* bare Al(111), surface Al atom (bonded to 8 Al, and to W of the adsorbate; 0.1 Å below the adsorbate-free surface's top heavy atom; one of 3 alike) beside the adsorbed product of the step W(CO)5* → W(CO)4* + CO* (earlier: W(CO)6 dissociates at its bond to CO), coverage 0.91 per nm²: r2SCAN on r2SCAN+rVV10 geometries (remark: the product may have lower forms) ground-state Bader charge of Al 0.42 e, net Bader charge of the core-ionized aluminum atom, core-hole charge included -1.39 e, difference between the highest and lowest initial-state Al 2p3/2 shifts of like atoms 0.30 eV
* alpha-aluminium oxide [R-3c, no. 167], $\mathrm{F_{O}}$–$\mathrm{Zn_{Al}}$, charge state -2: DFT-r2SCAN atoms-in-molecules (AIM) charge of one aluminum atom 1.9 Å from the defect's center 2.51 e, atoms-in-molecules (AIM) charge of one aluminum atom 2.1 Å from the defect's center 2.50 e, atoms-in-molecules (AIM) charge of one aluminum atom 2.4 Å from the defect's center 2.37 e, atoms-in-molecules (AIM) charge of one oxygen atom 2.5 Å from the defect's center -1.65 e, ⟨q$_{Bader}$⟩ over 2 O atoms at 2.6 Å from the defect centre -1.62 e, atoms-in-molecules (AIM) charge of one oxygen atom 2.7 Å from the defect's center -1.68 e